r2SCAN predicts that Fe2Al3Si in Fd-3m has a root-mean-square Fermi velocity of 1.32 10⁵ m/s, a plasma frequency along a of 1.05 eV, a plasma frequency along b of 1.05 eV and a plasma frequency along c of 1.05 eV.
r2SCAN gives LuCuGe in P-6m2 a root-mean-square Fermi velocity of 7.22 10⁵ m/s, a plasma frequency along a of 4.04 eV, a plasma frequency along b of 4.04 eV and a plasma frequency along c of 7.57 eV.
r2SCAN predicts that MnP-type PdSi in Pnma has a root-mean-square Fermi velocity of 8.15 10⁵ m/s, a plasma frequency along a of 6.02 eV, a plasma frequency along b of 5.25 eV and a plasma frequency along c of 4.98 eV.
r2SCAN predicts that Mg3Au2 intermetallic in I4/mmm, no. 139 has a root-mean-square Fermi velocity of 12.43 10⁵ m/s, a plasma frequency along a of 7.82 eV, a plasma frequency along b of 7.82 eV and a plasma frequency along c of 7.44 eV.
r2SCAN predicts that L12 ScPt3 in Pm-3m, no. 221 has a root-mean-square Fermi velocity of 4.44 10⁵ m/s, a plasma frequency along a of 4.93 eV, a plasma frequency along b of 4.93 eV and a plasma frequency along c of 4.93 eV.
r2SCAN predicts that Y4CN in Imma, no. 74 has a root-mean-square Fermi velocity of 3.11 10⁵ m/s, a plasma frequency along a of 2.54 eV, a plasma frequency along b of 2.64 eV and a plasma frequency along c of 2.57 eV.
r2SCAN gives SrSb3O7 in Pnma, no. 62 a root-mean-square Fermi velocity of 1.19 10⁵ m/s, a plasma frequency along a of 0.51 eV, a plasma frequency along b of 0.28 eV and a plasma frequency along c of 0.37 eV.
r2SCAN predicts that Sc2Zn3 intermetallic in I4/mmm, no. 139 has a root-mean-square Fermi velocity of 5.14 10⁵ m/s, a plasma frequency along a of 4.31 eV, a plasma frequency along b of 4.31 eV and a plasma frequency along c of 2.79 eV.